DFT results

CaRh3B2 in P6/mmm, r2SCAN structure by r2SCAN with spin–orbit coupling -> (ρ₀λ)_a, constant mean free path 28.5 ×10⁻¹⁶ Ω m², ρ₀λ product along c (constant mean free path approximation) 16.8 ×10⁻¹⁶ Ω m², ρλ (constant λ, from direction-averaged σ) 23.1 ×10⁻¹⁶ Ω m²
InGaZnO$_4$ in P2/m, point defect Fe$_\text{Ga}$, Ga and Zn ordered in rows, charge 0, spin 5/2, about Cs symmetry, nucleus: O with 1 Fe at 1.97 Å and 3 In at 2.20 to 2.23 Å, 1.97 Å from the atom with the most spin by PBEsol on HSE06 geometries -> a$_{iso}$(¹⁷O) -12.3 MHz, ¹⁷O axial hyperfine parameter b with A∥ = a + 2b -1.94 MHz, nuclear quadrupole coupling constant of ¹⁷O -0.45 MHz, net unpaired spin inside the atomic Voronoi polyhedron 0.151 electrons
amorphous Al$_2$O$_3$ surface with an OH density of 7.2 nm⁻², reaction O-H* + Ru(EtCp)2 → O-Ru(EtCp)* + EtCpH (Ru(EtCp)2 = bis(ethylcyclopentadienyl)ruthenium) at a full inhibitor layer of bis(dimethylamino)dimethylsilane (bound by SiMe2(NMe2)2 + H* → SiC4H12N* + C2H7N; 1.8 per nm²), less one molecule per cell,, surface cell area 1.11 nm², p = 10 Pa by transition-state theory on rev-vdW-DF2//r2SCAN+rVV10 (remark: not checked against measurements; an unconfirmed saddle; one patch of a glass that a learned potential made; the slab has a lower form; with estimated vibrations) -> Arrhenius activation energy of the reaction from the adsorbed state at 250 °C 1.88 eV, log10 of the surface reaction rate constant relative to the adsorbed state, k in s⁻¹, T = 250 °C -6.0, log k$_b$ (base 10, backward reaction, s⁻¹) at 250 °C 10.6, decadic logarithm of the reaction probability per incident molecule at 250 °C -15.3
zinc-blende InP in F-43m, Se on P's site, charge +1, no free-carrier scattering, 1e20 defects/cm³ by HSE06 (partly with r2SCAN force constants) + T-matrix and Boltzmann transport (remark: the same calculation in r2SCAN missed its lab check on dopants that give free carriers; the defect's scattering is probably a little low) -> average phonon-defect relaxation rate 1/τ at 0.5 THz, force-constant change only 0.0047 ns⁻¹, average phonon-defect relaxation rate 1/τ at 1 THz, force-constant change only 0.15 ns⁻¹, average phonon-defect relaxation rate 1/τ at 1.5 THz, force-constant change only 3.5 ns⁻¹, average phonon-defect relaxation rate 1/τ at 2 THz, force-constant change only 18 ns⁻¹, average phonon-defect relaxation rate 1/τ at 3 THz, force-constant change only 5.2 ns⁻¹
the gas-phase ion-pair formation e⁻ + GaFCl2 → GaFCl⁺ + Cl⁻ + e⁻ by ωB97M-V//ωB97X-D3(BJ) (remark: not checked against measurements) -> thermochemical threshold at 0 K 9.14 eV
amorphous SiO$_2$ surface with an OH density of 4.1 nm⁻², etch step (*O)3Si(OH) + HF(g) + H2O(g) → (*O)3SiF + H2O(g) + H2O(g) (HF replacing OH, with H2O as the proton's relay), Si site with initial Si–O bond lengths of 1.59, 1.61, 1.64 and 1.65 Å, cell area 1.45 nm² by ωB97M-V//r2SCAN+rVV10 with a CCSD(T) cluster correction (remark: not checked against measurements; one patch of a glass that a learned potential made; one site of one small amorphous model; the surface is metastable, as it has a lower form) -> combined adsorption energy of the two reactant molecules before reaction (negative = exothermic) -1.16 eV, overall reaction energy, separated reactants to separated products -0.30 eV, energy of the adsorbed products relative to the separated reactants, before desorption -0.89 eV, co-desorption energy of the two gaseous products 0.60 eV
P42/nmc tetragonal ZrO$_2$, Y on 6.25% of cation sites, compensating O vacancies on 1.56% of O sites, epitaxial constraint: polar phase (111), biaxial strain +3%, orientation of lowest energy for this phase, 1 SQS, Zr$_{30}$Y$_2$O$_{63}$ by r2SCAN+rVV10 (remark: the tetragonal cell is distorted, and is tetragonal only on average) -> average AIM (Bader) charge of Y 2.27 e, average AIM (Bader) charge of Zr 2.69 e, average AIM (Bader) charge of O -1.35 e
Pd$_2$Si (0001) in P-62m, outer planes as cut: Pd3Si2/Pd3Si/Pd3Si2/Pd3Si at depths of 0.0/1.7/3.5/5.2 Å by RPBE//rev-vdW-DF2 (remark: not checked against measurements) -> surface energy per unit area (at mid-range chemical potentials) 1.12 J/m²
Ge, point defect Co$_\text{i}$, energetically preferred configuration in each charge state by DD-r2SCAN -> relaxation volume ΔV$_{rel}$ of the +1 charge state, Fermi energy at the valence band edge 7.8 Å^3, ΔV$_{rel}$ (q = +1, E$_F$ = E$_C$) 15.5 Å^3, dE_f/dε_∥ ((001) biaxial strain, tension positive, charge state +1, E$_F$ = E$_{VBM}$) -47 meV/%, linear coefficient of E$_f$(ε) for uniaxial stress in the [110] direction, ε > 0 in tension, charge state +1, ε$_F$ at the VBM -23 meV/%
amorphous indium gallium zinc oxide with an atomic ratio of In:Ga:Zn = 2:1:1, O atom (bonded to 2 In, 1 Ga and 1 Zn; 3.28 Å from the defect) at an O vacancy (charge +2; the missing O was bonded to 2 In, 1 Ga and 1 Zn; nearest metals Zn at 2.2 Å, Ga at 2.4 Å, In at 2.4 Å, In at 2.6 Å and Zn at 3.5 Å) by LAK on r2SCAN geometries (remark: such values missed their lab check; a learned potential made the glass) -> ¹⁷O quadrupole coupling constant (C_Q) 3.95 MHz
Mo(111) with adsorbed CH$_3$NH by rev-vdW-DF2 (remark: this method missed its lab check) -> formation energy relative to CH$_4$(g), NH$_3$(g) and H$_2$(g) -0.33 eV
2×1-reconstructed Si(100) slab with both atoms of every dimer singly H-terminated, C atom (in C3H8N; bonded to 3 H and N) of the adsorbed product of the step Si-H* + Hf(NEtMe)4 → Si-NEtMe* + HfH(NEtMe)3, θ = 0.85 nm⁻² by HSE06 ΔSCF on r2SCAN+rVV10 geometries (remark: not checked against measurements; the product may have lower forms) -> binding-energy offset of the C 1s photoemission line from that of C bonded to one N and 3 H in Hf(NMeEt)4 gas -0.56 eV